Computed values

Ga4In2As3P3 (space group No. 8) | DFT-LDA (remark: doubtful: it includes the strain energy of another functional's geometry) | alloy formation enthalpy from the Cm parent compounds InGa2P3 and InGa2As3: 5.488 meV atom⁻¹